Crystal & System & Theory & Remark & (E_slab − N·E_bulk)/(2A), with E_bulk at the same strain as the slab [J m-2] & Energy with respect to strain-free monoclinic bulk (P21/c) [meV per cation] & Vacuum level (VL) offset of the +P face with respect to the −P face [eV] \\
\hline
slab model of the orthorhombic Pca21 ZrO2 (011) surface (free-standing, 8 cation layers) & polar axis c, at +3% biaxial strain, bare, faces named by its polarization as cut & r²SCAN+rVV10 & not checked against measurements; the film left that phase as it relaxed, and what it became depends on the search & 1.568 & 587.4 & 0.00 \\